When Mn2PtPd5 in P4/mmm, No. 123 ((110) plane strained biaxially by +0.8%) is calculated with DFT-PBEsol, the strain normal to the (110) plane is -0.644 %.